Calculated properties

AlMe adsorbed on α-cristobalite SiO2(101) with 4.9 single silanols per nm², coverage 0.61 per nm², intact by HSE06-D3//r²SCAN+rVV10 (remark: the same calculation in r2SCAN+rVV10 missed its lab check) → adsorption energy E_ads (negative = exothermic) -0.84 eV